{"formula": "bare Ru(0001) versus amorphous HfO2 with 6.7 OH per nm²", "case": "initial uptake of tetrakis(dimethylamido)hafnium after the inhibitor 1,3-dimethylimidazol-2-ylidene (100 Pa; a layer with a one-molecule gap in each cell wherever it stays), precursor at 10 Pa", "xc": "transition-state theory on optB88-vdW//r2SCAN+rVV10 (no better than guessing on published processes)", "remark": "r2SCAN+rVV10 missed its lab check on sticking probabilities; first steps on ideal surfaces, not a film's selectivity; one patch of a glass that a learned potential made; this approach missed its lab check on selectivity; uptake on Ru(0001) is rough", "log10[uptake rate on Ru(0001) / uptake rate on HfO2] at 150 °C": -12.5, "log10[uptake rate on Ru(0001) / uptake rate on HfO2] at 250 °C": -12.1, "log10[uptake rate on Ru(0001) / uptake rate on HfO2] at 350 °C": -11.8}